Simulation summary

wet-etch step in which aqueous HF2⁻ breaks the Ge-Si bond of the SiGe cluster model GeH2(SiH3)-SiH3, 2 further explicit waters, etchant at 1 mol/L, direct path with no adduct | LC-ωPBE-D3(BJ)/SMD//B3LYP-D4 (remark: this method missed its lab check; ωB97M-V's barriers for Ge and SiGe are far above those from measured etch rates) | Δ‡G at 25 °C (greatest increase from the reactants or any preceding local minimum): 168.5 kJ mol⁻¹ | log10 of the per-bond transition state theory rate in s⁻¹ at 25 °C in 1 M etchant: -16.7
Si–N bond cleavage by H3PO4 together with H3O⁺ in the silicon nitride cluster model Si(OH)F2-NHSiH3 in aqueous solution, 3 further explicit waters, etchant at 1 mol/L, its parts already together, an alternative to the lowest path found, associative path | ωB97M-V/C-PCM//B3LYP-D4 (remark: this method missed its lab check; rough, as a constrained structure stands in for a saddle; ωB97M-V's Si-N barriers are far below those from measured etch rates) | Δ‡G at 25 °C (greatest increase from the reactants or any preceding local minimum): 56.7 kJ mol⁻¹
water-mediated scission of the Si–O bond in the silicon model cluster SiH2(SiH3)–OH in the aqueous phase, 3 further explicit waters, in pure water, an alternative to the lowest path found, direct path with no adduct | ωB97M-V/C-PCM//B3LYP-D4 (remark: this method missed its lab check) | Δ‡G at 25 °C (greatest increase from the reactants or any preceding local minimum): 101.1 kJ mol⁻¹
aqueous Sc(OH)F(H2O)-OSc(OH)2(H2O) + H2O2 reaction (Sc–O cleaved, etchant O–O bond preserved, Sc2O3 cluster model), 3 further explicit waters, etchant at 1 mol/L, an alternative to the lowest path found, a path on which the metal first binds the new group | PBE0-D3(BJ)/SMD//B3LYP-D4 (remark: this method missed its lab check; a structure keeps a stray imaginary mode; the metal has fewer neighbors than in many solids, so may react far more easily than its film; the metal may hold too few waters; ωB97M-V's barriers on metals are below measured ones; forms with a further bridge, which can be much lower, were left out) | Δ‡G at 25 °C (greatest increase from the reactants or any preceding local minimum): 38.2 kJ mol⁻¹
water attack on the B–O bond of the [BF3–OSiH3]⁻ cluster (BSG model) in aqueous solution, 3 further explicit waters, in pure water, direct path with no adduct | ωB97M-V/C-PCM//B3LYP-D4 (remark: this method missed its lab check) | Δ‡G at 25 °C (greatest increase from the reactants or any preceding local minimum): 163.2 kJ mol⁻¹ | log10 of the Eyring rate constant per bond (s⁻¹) in pure water at 25 °C: -15.8
hydrolytic cleavage of Si-O in Si(OH)3-OH facilitated by H2SO4, in water, 3 further explicit waters, etchant at 1 mol/L, its parts already together, associative path | LC-ωPBE-D3(BJ)/SMD//B3LYP-D4 (remark: this method missed its lab check) | Δ‡G at 25 °C (greatest increase from the reactants or any preceding local minimum): 66.4 kJ mol⁻¹ | log10 of the per-bond transition state theory rate in s⁻¹ at 25 °C with 1 M preformed etchant complex: 1.2
borosilicate glass B-O scission by HF2⁻ (aqueous, cluster model B(OH)2-OSi(OH)3), 2 further explicit waters, etchant at 1 mol/L, associative path | LC-ωPBE-D3(BJ)/SMD//B3LYP-D4 (remark: this method missed its lab check) | Δ‡G at 25 °C (greatest increase from the reactants or any preceding local minimum): 49.8 kJ mol⁻¹ | log10 of the per-bond transition state theory rate in s⁻¹ at 25 °C in 1 M etchant: 4.1
scission of the Si-N bond of Si(NHSiH3)(OH)2-NHSiH3 (a Si3N4 model cluster) by HF2⁻ in aqueous solution, 3 further explicit waters, etchant at 1 mol/L, a second alternative to the lowest path found, associative path | ωB97M-V/SMD//B3LYP-D4 (remark: this method missed its lab check; ωB97M-V's Si-N barriers are far below those from measured etch rates) | Δ‡G at 25 °C (greatest increase from the reactants or any preceding local minimum): 55.5 kJ mol⁻¹